First-principles data

Si (001) (clean, 2x1, top 3 layers Ge), reaction AsH3(g) → AsH2* + H* (dissociative adsorption) at the two atoms of one dimer (bare Ge and bare Ge), A = 2.36 nm² per surface cell | transition-state theory on RPBE//r2SCAN+rVV10 (remark: r2SCAN+rVV10 missed its lab check on barriers) | lg(r/s⁻¹) per free surface site, gas → TS, 1 Torr, 400 °C -2.5 | lg(r/s⁻¹) per free surface site, gas → TS, 1 Torr, 600 °C -1.3 | lg(r/s⁻¹) per free surface site, gas → TS, 1 Torr, 800 °C -0.5 | lg(r/s⁻¹) per free surface site, gas → TS, 1 Torr, 1000 °C 0.0